Calculations on monoclinic HfZrIrP (space group Pm, monoclinic) with DFT-PBE yield a mean distance from the Ir site to its 2 nearest neighbours of 2.513 Å.